Computed values

- Mg3TeSe2 (space group Cmc21): WC (remark: doubtful: it includes the strain energy of another functional's geometry) mixing energy relative to MgTe and MgSe in the P63mc structure 5.629 meV per atom